{"compound": "am-InGaZnO4", "system": "Ga atom (bonded to 4 O; to 5 O without the defect; 2.93 Å from the defect) at an O vacancy (charge +2; the missing O was bonded to 1 Ga and 3 Zn; nearest metals Zn at 2.1 Å, Zn at 2.6 Å, Zn at 2.7 Å, Ga at 2.9 Å and In at 3.5 Å)", "method": "r2SCAN meta-GGA", "remark": "not checked against measurements; a learned potential made the glass; without the cell's charged background, about 0.2 eV higher per unit of positive charge; with the core hole its sign may differ", "ΔE_B(Ga 1s, initial state) with respect to the pristine-film Ga average [eV]": 0.23, "Ga 1s BE shift (initial state only, same atom, defective minus pristine) [eV]": 0.13}